{"formula": "SrCaScReO6", "sg": "F-43m", "xc": "DFT-PBE", "near-Fermi-level density of states (DOS, window half-width ≈ 0.2 eV) [states/eV per atom]": 0.409, "electron spin polarization in an energy window around EF [%]": 31.97, "maximum atom-resolved spin moment [Bohr magnetons]": 0.674}
{"formula": "Ti2PdNiSi4", "sg": "Pm", "case": "+2.25% shear strain between [010] and [001]", "xc": "DFT-PBEsol", "remark": "doubtful", "near-Fermi-level density of states (DOS, window half-width ≈ 0.2 eV) [states/eV per atom]": 0.333}
{"formula": "Ag3Cu3Sn2", "sg": "Amm2", "case": "+2% biaxial strain in the (010) plane, other dimensions held", "xc": "DFT-PBE", "near-Fermi-level density of states (DOS, window half-width ≈ 0.2 eV) [states/eV per atom]": 0.305, "direction-averaged in-plane stress σip (positive for tension) [GPa]": 3.297}
{"formula": "NbWS4", "sg": "Cm", "case": "+2.4% biaxial strain in the (100) plane, other dimensions held", "xc": "PBE+D3(BJ)", "near-Fermi-level density of states (DOS, window half-width ≈ 0.2 eV) [states/eV per atom]": 0.431, "ΔE vs. the undeformed cell [meV atom⁻¹]": 15.79, "direction-averaged in-plane stress σip (positive for tension) [GPa]": 5.943}
{"formula": "bcc Nb", "case": "at 16 GPa", "xc": "DFT-PBE", "near-Fermi-level density of states (DOS, window half-width ≈ 0.2 eV) [states/eV per atom]": 1.421, "average vF [10⁵ m/s]": 5.927}
{"formula": "Nb2S3Se", "sg": "P3m1", "xc": "PBE+D3(BJ)", "near-Fermi-level density of states (DOS, window half-width ≈ 0.2 eV) [states/eV per atom]": 0.884}
{"formula": "SrGa2H2", "sg": "P-3m1", "xc": "DFT-r2SCAN", "near-Fermi-level density of states (DOS, window half-width ≈ 0.2 eV) [states/eV per atom]": 0.036}
{"formula": "tetragonal MoO2", "xc": "PW91", "near-Fermi-level density of states (DOS, window half-width ≈ 0.2 eV) [states/eV per atom]": 0.375, "electron spin polarization in an energy window around EF [%]": 45.28, "maximum atom-resolved spin moment [Bohr magnetons]": 1.702}
{"formula": "NiCu2Zn", "sg": "P4/mmm", "case": "-0.8% uniaxial strain along [110]", "xc": "revPBE", "near-Fermi-level density of states (DOS, window half-width ≈ 0.2 eV) [states/eV per atom]": 0.290, "average vF [10⁵ m/s]": 6.155}
{"formula": "MgBi", "sg": "P-6m2", "case": "-2% biaxial strain in the (0001) plane", "xc": "DFT-PBE", "near-Fermi-level density of states (DOS, window half-width ≈ 0.2 eV) [states/eV per atom]": 0.513, "average vF [10⁵ m/s]": 10.68}
{"formula": "Ni4FeRu3", "sg": "R-3m", "case": "at 2.5 GPa", "xc": "DFT-PBEsol", "near-Fermi-level density of states (DOS, window half-width ≈ 0.2 eV) [states/eV per atom]": 1.448, "electron spin polarization in an energy window around EF [%]": -15.09, "maximum atom-resolved spin moment [Bohr magnetons]": 2.526}
{"formula": "TiSnSe4", "sg": "P2/m", "xc": "optB88-vdW", "near-Fermi-level density of states (DOS, window half-width ≈ 0.2 eV) [states/eV per atom]": 0.306}